Calculations on LiNiO2 in P-1 with r²SCAN+U yield a volume of 8 Å³/atom.